Computed values

| compound | symmetry | method | result | experiment |
|---|---|---|---|---|
| Na$_2$GeBr$_2$Cl$_2$ | Cmmm | HSE06 | average bond length from Cl to its 4 closest atoms 2.811 Å | - |
| Rb2CaCdF6 | Fm-3m | AM05 | mean clamped-ion dielectric constant 2.258; direction-averaged n(0) 1.503; refractive index difference n$_e$ − n$_o$ 0.000 | - |
| beta-divanadium nitride | P$\bar{3}$1m | HSE06 | E$_f$ -1.09 eV/atom | formation enthalpy = -264.5 kJ/mol (298 K) |
| Ti$_2$HgI$_2$Br$_2$ | C2/m | PET-OMAD-S (machine-learned potential) | lowest zone-center optical phonon frequency (negative if imaginary) 11.17 cm-1 | - |